First-principles data

Task: estimate the HSE06 result for a rhombohedral CdGa4Sb4S(11-20) slab [R3m, rhombohedral] (6.4-Å-thick slab).
Answer: mean nearest-neighbor separation 2.561 Å, film thickness measured between the outermost atomic centers 4.900 Å and minimum distance between any two atoms 2.232 Å

Task: estimate the r2SCAN result for a monoclinic La5Ga2(100) slab [C2/c, monoclinic] (8.0-Å-thick slab).
Answer: mean nearest-neighbor separation 3.089 Å, film thickness measured between the outermost atomic centers 6.917 Å and minimum distance between any two atoms 3.047 Å